With r²SCAN, we obtain for amorphous SiO$_{2}$/largely crystalline HfO$_{2}$ with a mixed oxide layer of 75% Eu and 25% La (remark: a learned potential made the glass) a ΔV$_{T}$ of -0.453 V, a change in thickness on adding the layer of 2.793 Å and a formation energy per cation from the crystalline oxide of -0.264 eV.